Calculated properties

* MgHg2Zn3Te6 (space group No. 156), neutral Zn monovacancy (site 3 of 3), 48-atom cell, from the pure elements: r2SCAN (remark: doubtful) defect formation enthalpy ΔHf 2.30 eV
* VNi5 (space group No. 65), neutral Ni monovacancy (site 2 of 3), 36-atom cell, Ni-rich: r2SCAN defect formation enthalpy ΔHf 1.68 eV
* MgBe2P2 (space group No. 164), neutral Be monovacancy, 45-atom cell, from the pure elements: LDA defect formation enthalpy ΔHf 1.85 eV
* Hf3Zr3PdSb2 (space group No. 157), neutral Zr monovacancy, 27-atom cell, from the pure elements: r2SCAN defect formation enthalpy ΔHf 3.08 eV
* Au6Ag2Ge (space group No. 65), neutral Au-on-Ag antisite, 27-atom cell, from the pure elements: TM (remark: doubtful: it includes the strain energy of another functional's geometry) defect formation enthalpy ΔHf 0.02 eV
* Ba2AgIn7 (space group No. 115), neutral In monovacancy (site 4 of 5), 30-atom cell, from the pure elements: PET-OMat-S (machine-learned potential) (remark: doubtful: a label or description may not fit the structure that was computed) defect formation enthalpy ΔHf 0.50 eV
* Ti3Co5B2 (space group No. 127), neutral C at an interstitial site, 40-atom cell, from the pure elements: r2SCAN (remark: doubtful) defect formation enthalpy ΔHf 1.01 eV
* Bi3SbS2Te4 (space group P1), neutral H interstitial, 30-atom cell, from the pure elements: r²SCAN+D3(BJ) defect formation enthalpy ΔHf 0.87 eV
* Sr2Rh4PdSb3 (space group No. 115), neutral Rh monovacancy (site 3 of 3), 30-atom cell, from the pure elements: PET-OMAD-S (machine-learned potential) defect formation enthalpy ΔHf 0.14 eV
* SnGe3SeTe3 (space group No. 160), neutral Ge monovacancy (site 3 of 3), 32-atom cell, from the pure elements: HSE06 (remark: doubtful: it includes the strain energy of another functional's geometry) defect formation enthalpy ΔHf 0.57 eV
* ScIn6GaN8 (space group No. 12), neutral Ga-on-In antisite (site 2 of 3), 32-atom cell, from the pure elements: r²SCAN+rVV10 defect formation enthalpy ΔHf -0.04 eV
* In2Al2AsSb3 (space group No. 1), neutral Al-on-As antisite, 32-atom cell, from the pure elements: SCAN (remark: doubtful: it includes the strain energy of another functional's geometry) defect formation enthalpy ΔHf 2.40 eV